Computed values

With HSE, we obtain for CsLiScBr₅ (C2/c) a theoretical least direct gap of 4.27 eV, a theoretical band gap with spin-orbit coupling of 4.13 eV and a theoretical least direct gap with spin-orbit coupling of 4.13 eV. Calculations on V2W (Fd-3m) with r²SCAN yield an interband ε2 (3 eV) of 20 and an interband ε2 (5 eV) of 26. Calculations on Tl2TiCl4F2 (C2/m) with r2SCAN+rVV10 yield an electrons per atom (filled shells, Cl 3p) of 5.4, a band centre from the valence band top (filled shells, Cl 3p) of -1.70 eV, an electrons per atom (filled shells, F 2p) of 5.5 and a band centre from the valence band top (filled shells, F 2p) of -3.58 eV. Calculations on antifluorite diberyllium boride with r²SCAN yield a reflectance (450 nm) of 95 %, a reflectance (550 nm) of 96 %, a reflectance (633 nm) of 96 % and a reflectance (650 nm) of 96 %. With r2SCAN+U, we obtain for Cs$_3$F$_7$Mn (P4/mbm) a shear modulus of 11.0 GPa, a Young's modulus of 29.1 GPa, a Poisson ratio of 0.32, a density of 4.49 g/cm³, a hydrostatic bulk modulus of 26.1 GPa and a universal anisotropy index of 1.9. With r²SCAN, we obtain for Pt$_5$Rh (P4/mmm) a formation energy of -0.01 eV/atom. With r²SCAN, we obtain for C$_3$N$_6$Yb$_2$ (R$\bar{3}$c) a formation energy of -0.74 eV/atom. Calculations on BaCu$_6$La$_2$ (P6/mmm) with r²SCAN yield a permittivity at 633 nm (ε1) of -8.5 and a permittivity at 633 nm (ε2) of 9.1. Calculations on the 155Gd nuclear gamma resonance (NGR) spectrum of rocksalt gadolinium monosulfide with r²SCAN yield an isomer shift against a source in SmPd3 (Gd) of 0.72 mm/s, a quadrupole coupling (Gd) of -0.20 mm/s, a field gradient Vzz (Gd) of -0.46 ×10²¹ V/m² and a field gradient's asymmetry (Gd) of 0.00. Calculations on Hf10NbAlSb4 (I422) with r²SCAN yield a permittivity at 633 nm (ε1) of 1.7 and a permittivity at 633 nm (ε2) of 21. With r2SCAN+U, we obtain for CoO$_{14}$S$_2$Tb$_2$Te$_2$ (P$\bar{1}$) a mean Bader charge (Tb) of 2.32 e, a mean Bader charge (Co) of 1.45 e, a mean Bader charge (Te) of 2.41 e, a mean Bader charge (S) of 4.09 e and a mean Bader charge (O) of -1.36 e. With r²SCAN, we obtain for GaLaSn$_2$ (P4/mmm) an interband ε2 (3 eV) of 12 and an interband ε2 (5 eV) of 6.7. With r2SCAN+rVV10, we obtain for F$_6$Hg$_3$U (P$\bar{3}$1m) a states at the Fermi level of 0.083 per eV per atom. With r²SCAN, we obtain for Ag$_5$Mg$_4$Sn (P4/mmm) a plasma frequency of 6.37 eV, a rms Fermi velocity of 10.9 ×10⁵ m/s, a resistivity times mean free path of 13.8 ×10⁻¹⁶ Ω m², a lowest plasma frequency of 4.87 eV, a highest plasma frequency of 7.00 eV and a resistivity times mean free path along best axis of 11.8 ×10⁻¹⁶ Ω m². Calculations on cubic perovskite BaNbO3 (Pm-3m) with r²SCAN yield a permittivity at 633 nm (ε1) of -0.95 and a permittivity at 633 nm (ε2) of 0.29. Calculations on AlCHfTi$_2$ (P4/mmm) with r²SCAN (remark: metallic, and in good metals electrons carry most of the heat) yield a bulk over shear modulus of 1.68, a longitudinal sound speed of 6.53 km/s, a transverse sound speed of 3.76 km/s, a mean sound speed of 4.17 km/s, a Debye temperature of 498 K and a minimum lattice thermal conductivity of 1.3 W/(m K).